Calculations on a surface Hf atom (bonded to 6 O, and to F of the adsorbate; 1.4 Å below the adsorbate-free surface's top heavy atom; one of 2 alike) beside intact adsorbed SiF4 on HfO2(-111) (monoclinic, clean surface) (0.76 nm⁻² coverage) with HSE06 ΔSCF on r2SCAN+rVV10 geometries (remark: its lab check passed, but had no case like this; its calibration, in a metal, may not carry over; at best metastable, as a reacted form is lower; less sure for a transition metal in a compound) yield a Hf 4f7/2 core ionization energy (relative to the vacuum level of the surface with no adsorbate, calibrated using one experimental peak) of 21.80 eV.